DFT results

Calculations on I bound to the Al vacancy in trigonal Al3Ni2 (P-3m1) (the lowest of the inequivalent Al sites, I next to 5 Ni and 6 Al) with r²SCAN (remark: rough, from a coarse k-mesh) yield a relaxation volume of 10.2 Å³.
With LAK on r²SCAN geometries, we obtain for a Zn atom (bonded to 4 O at 1.93 to 2.01 Å) in amorphous Ga-Zn oxide (Ga:Zn = 1:5) (defect-free, quenched sample 6) (remark: such values missed their lab check; a learned potential made the glass) a quadrupole coupling C_Q of ⁶⁷Zn of -13.2 MHz.
Calculations on the band of the bend of OH bonded to Hf (mixed with the motion of the slab's own bonds; torsion of OH bonded to Si; one mode per cell) at the reacting site before the step Hf-O-H* + ZnEt2 → Hf-O-ZnEt* + C2H6 (earlier: HfCl4 binds at O-H and loses Cl as HCl, then H2O replaces the grafted group's Cl with OH, releasing HCl (three times)) on (101)-oriented alpha-cristobalite SiO2 with 4.9 Q3 Si-OH surface sites per nm² (1.6 nm² cell) with r²SCAN+rVV10 (remark: such values missed their lab check in r2SCAN+rVV10; less sure, as it couples to atoms that were held) yield a harmonic wavenumber of 652 cm-1.
Calculations on a Nb cluster with 3 atoms on θ-TaN(0001), the next N sites being fully occupied by NH (lowest form found, unreacted with the surface) with r²SCAN+rVV10 (remark: this method missed its lab check; rests on an intact structure that is metastable against reacting with the surface; the program warned about an electronic state; the slab's magnetism may be an artefact; an idealized termination) yield a binding energy per atom against isolated adatoms (positive if bound) of -0.52 eV, an energy to detach one atom as an isolated adatom of -0.98 eV, an energy per atom relative to the bulk metal of 2.15 eV and a binding energy per atom against free atoms (positive if bound) of 4.61 eV.
Calculations on N on O's site next to interstitial Cu in alpha-Al2O3 (R-3c) (charge -1, spin 1/2, about C1 symmetry, nucleus: Al with 5 O at 1.79 to 2.08 Å and 1 Cu at 2.12 Å, with the most spin) with r²SCAN on HSE06 geometries (remark: this charge is never the stable one) yield a quadrupole coupling eQVzz/h of ²⁷Al of -19.5 MHz and a net spin on the atom (in its Voronoi cell) of 0.243 electrons.
With r²SCAN molecular dynamics, we obtain for the recoil ejection of Ge from the surface of H/Ge(100)-(2×1) (two H per dimer, one on each atom) (kick along the outward normal to the Ge atom, which has 4 Ge-Ge bonds to the surface and lies 2.72 Å below the highest atom, 1.28 nm² cell at 0 K, one trajectory after a recoil of 10.96 eV) a magnetic moment within the Ge's atomic spheres (at 90.62 fs) of 0.03 μB, a magnetic moment within the Ge's atomic spheres (at 108.22 fs) of 0.08 μB, a magnetic moment within the Ge's atomic spheres (at 130.22 fs) of 0.00 μB, a magnetic moment within the Ge's atomic spheres (at 154.42 fs) of 0.64 μB, a magnetic moment within the Ge's atomic spheres (at 185.22 fs) of 0.67 μB and a magnetic moment within the Ge's atomic spheres (at 222.62 fs) of 0.71 μB.
With r²SCAN + transition-state theory, we obtain for an O vacancy that has trapped two H in amorphous InGaZnO4 (mean over sites) (remark: a learned potential made the glass; not checked against measurements) a log10 of the lowest-barrier hop's rate per second (charge 0, from two H on metals to one H on metal and a hydroxyl, at 100 °C) of -1.8 and a log10 of the lowest-barrier hop's rate per second (charge 0, from two H on metals to one H on metal and a hydroxyl, at 250 °C) of 2.5.
With RPBE//rev-vdW-DF2, we obtain for SiH2Cl adsorbed on Si-terminated TaSi2(10-12) precovered with 11.8 Si per nm² (1.53 nm² cell) (remark: the same calculation in rev-vdW-DF2 missed its lab check on clean surfaces) a formation energy (against SiH4(g), HCl(g) and H2(g)) of -1.11 eV and a change in adsorption energy from the clean surface (positive if weaker) of -0.12 eV.